DFT results

C2/m Ta2Te3(20-1) on Im-3m Nb(110) by r2SCAN+rVV10 => work of separation 1.57 J/m², shortest distance across 2.68 Å, contact potential 0.21 eV
CoAl(110) on Ta-ended Ta2B(001) (CuAl2 structure) by r2SCAN+rVV10 => work of separation 4.59 J/m², work of adhesion (at most twice the metal's surface energy) 4.59 J/m², contact angle 44 degrees, spacing 2.27 Å
B-type pentoxide-type Nb₂O₅(100)/Zn(0001) interface by r2SCAN+rVV10 (remark: this method failed a lab check: a work of adhesion's change between two substrates) => work of separation 0.52 J/m², work of adhesion (at most twice the metal's surface energy) 0.52 J/m², contact angle 96 degrees
hexagonal HfB₂(0001) grown on tetragonal FePd(101) by r2SCAN+rVV10 => work of separation 4.64 J/m², shortest distance across 2.57 Å, contact potential 0.15 eV
cubic NbC(100) grown on cubic ZnSe₂(100) by r2SCAN+rVV10 (remark: this method failed a lab check: work of separation) => work of separation 0.83 J/m²
cubic Rb₂Se(111) grown on orthorhombic BaPdS₂(110) by r2SCAN+rVV10 => work of separation 0.37 J/m², shortest distance across 3.11 Å, interface dipole -0.91 eV
L12 VRh₃(111) grown on hexagonal WS₂(0001) by r2SCAN+rVV10 (remark: this method failed a lab check: work of separation) => work of separation 1.56 J/m²
tugarinovite-type MoO₂(−101)/Au(001) interface by r2SCAN+rVV10 => work of separation 0.59 J/m², work of adhesion (at most twice the metal's surface energy) 0.59 J/m², contact angle 125 degrees, spacing 2.31 Å
rock-salt LiH(100) grown on cubic RuS₂(100) by r2SCAN+rVV10 => work of separation 0.76 J/m², shortest distance across 1.71 Å, interface dipole -1.28 eV
cubic MgS(100) grown on trigonal InSiTe₃(0001) by r2SCAN+rVV10 => work of separation 0.31 J/m², shortest distance across 3.40 Å, interface dipole 0.22 eV
R-3m B6O(10-11) on R-3m Cs2O(10-14) by r2SCAN+rVV10 => work of separation 1.63 J/m², shortest distance across 1.35 Å, interface dipole 3.84 eV
orthorhombic CrB(111) grown on rhombohedral NaTmS₂(0001) by r2SCAN+rVV10 (remark: this method failed a lab check: work of separation) => work of separation 0.46 J/m²
Pnma Ni2Si(101) on R3m MoS2(0001) by r2SCAN+rVV10 (remark: this method failed a lab check: work of separation) => work of separation 1.12 J/m²
δ-Ni₂Si(101) grown on cubic GaP(110) by r2SCAN+rVV10 (remark: this method failed a lab check: work of separation) => work of separation 2.02 J/m²
orthorhombic FeAl₆(111) grown on trigonal La₂O₂S(0001) by r2SCAN+rVV10 (remark: this method failed a lab check: work of separation) => work of separation 1.23 J/m²
I-42d AgAlSe2(101) on F-43m CdSe(110) by r2SCAN+rVV10 => work of separation 0.37 J/m², shortest distance across 2.42 Å, interface dipole 0.36 eV